Simulation summary

Within HSE06-D3(BJ)//r²SCAN+rVV10, the etch step (*O)Si(CH3)3 + HF(g) + MeOH(g) → (*O)SiF(CH3)2 + CH3OH(g) + CH4(g) (HF replacing CH3, with MeOH as the proton's relay) on trimethylsilyl-passivated SiO2 (101) surface (α-cristobalite model) with 2.4 ≡Si-O-SiMe3 and 2.4 OH per nm² (1.63 nm² cell) (remark: not checked against measurements; a better way to the gas may need less) is found to have a desorption energy (E_des) of both product molecules of 0.91 eV.